HSE06+D3 gives Sn$_{2}$BaBr$_{6}$ (space group P$\bar{3}$1m) a calculated band gap of 3.3 eV.
HSE gives ordered In$_{0.5}$Ga$_{0.5}$As$_{0.5}$P$_{0.5}$ (space group R3m) a calculated band gap of 0.7 eV.
HSE gives Sc$_{2}$CdS$_{4}$ (space group Fd$\bar{3}$m) a calculated band gap of 2.0 eV. When it is measured, the band gap is 2.3 eV (spinel).
G0W0 with spin-orbit coupling predicts that SnCaBr$_{4}$ (space group C2/m) has a calculated band gap of 4.2 eV.
HSE gives cryolite-type CuNa$_{3}$F$_{6}$ a calculated band gap of 4.3 eV.
rev-vdW-DF2 gives Ne$_{63}$Tl (space group Fm$\bar{3}$m) a calculated band gap of 0.0 eV.
HSE06+D3 gives TiMnPb$_{18}$O$_{22}$ (space group I4) a calculated band gap of 2.4 eV.
an optimally tuned hybrid with spin-orbit coupling gives Ga$_{2}$Si$_{2}$O$_{7}$ (space group C2/c) a calculated band gap of 7.7 eV.
HSE predicts that SrAs2O6 (space group P-31m) has a calculated band gap of 5.7 eV.
HSE predicts that LiGe$_{3}$P$_{3}$ (space group Pmc2$_{1}$) has a calculated band gap of 1.5 eV.
HSE predicts that Ga$_{2}$La$_{2}$Se (space group R$\bar{3}$m) has a calculated band gap of 0.0 eV.
HSE predicts that columbite ferrous niobate has a calculated band gap of 2.4 eV. In the lab, it shows a band gap of 2.08 eV (columbite, Fe2+ to Nb5+ charge transfer).